DFT results

compound; symmetry; functional; result
LaPdAuGe2; P4/nmm; r2SCAN; "number of electrons in occupied 5d states per Au atom 9.6; barycentre of the filled part of the Au 5d band referenced to the Fermi energy -4.99 eV; number of electrons in occupied 4s states per Ge atom 1.5; barycentre of the filled part of the Ge 4s band referenced to the Fermi energy -8.77 eV; number of electrons in occupied 4p states per Ge atom 2.9; barycentre of the filled part of the Ge 4p band referenced to the Fermi energy -3.19 eV"
Y₃RhSn₃; C2/m, monoclinic; r2SCAN; "number of electrons in occupied 4d states per Y atom 2.0; barycentre of the filled part of the Y 4d band referenced to the Fermi energy -1.96 eV; number of electrons in occupied 4d states per Rh atom 8.5; barycentre of the filled part of the Rh 4d band referenced to the Fermi energy -2.35 eV; number of electrons in occupied 5s states per Sn atom 1.3; barycentre of the filled part of the Sn 5s band referenced to the Fermi energy -7.74 eV"
Zr₅MoRh₄; P4/mmm, tetragonal; r2SCAN; "number of electrons in occupied 4d states per Zr atom 2.9; barycentre of the filled part of the Zr 4d band referenced to the Fermi energy -2.69 eV; number of electrons in occupied 4d states per Mo atom 5.4; barycentre of the filled part of the Mo 4d band referenced to the Fermi energy -1.59 eV; number of electrons in occupied 4d states per Rh atom 8.3; barycentre of the filled part of the Rh 4d band referenced to the Fermi energy -3.19 eV"
CaCoO₃; C2/c, monoclinic; r2SCAN+U; "number of electrons in occupied 3d states per Co atom 6.8; barycentre of the filled part of the Co 3d band referenced to the Fermi energy -4.74 eV; number of electrons in occupied 2p states per O atom 5.1; barycentre of the filled part of the O 2p band referenced to the Fermi energy -2.52 eV"
C₂₈H₂₄N₆NiO₄S₄; P-1, triclinic; r2SCAN+rVV10; "number of electrons in occupied 2p states per N atom 3.2; VBM-referenced center of mass of the occupied N 2p partial DOS -5.43 eV; number of electrons in occupied 1s states per H atom 0.6; VBM-referenced center of mass of the occupied H 1s partial DOS -7.40 eV; number of electrons in occupied 3d states per Ni atom 8.7; VBM-referenced center of mass of the occupied Ni 3d partial DOS -1.93 eV"
CaPdAgZn; R3m, rhombohedral; r2SCAN; "number of electrons in occupied 4d states per Pd atom 9.7; barycentre of the filled part of the Pd 4d band referenced to the Fermi energy -2.91 eV; number of electrons in occupied 4d states per Ag atom 9.9; barycentre of the filled part of the Ag 4d band referenced to the Fermi energy -5.25 eV; number of electrons in occupied 3d states per Zn atom 10; barycentre of the filled part of the Zn 3d band referenced to the Fermi energy -7.40 eV"
C₈H₁₄N₄NiO₈; C2/c, monoclinic; r2SCAN+rVV10; "number of electrons in occupied 2p states per N atom 3.5; VBM-referenced center of mass of the occupied N 2p partial DOS -5.38 eV; number of electrons in occupied 1s states per H atom 0.5; VBM-referenced center of mass of the occupied H 1s partial DOS -7.24 eV"
CrFeB; Ima2, orthorhombic; r2SCAN; "number of electrons in occupied 3d states per Cr atom 5.1; barycentre of the filled part of the Cr 3d band referenced to the Fermi energy -2.74 eV; number of electrons in occupied 3d states per Fe atom 6.8; barycentre of the filled part of the Fe 3d band referenced to the Fermi energy -2.79 eV; number of electrons in occupied 2p states per B atom 2.7; barycentre of the filled part of the B 2p band referenced to the Fermi energy -4.80 eV"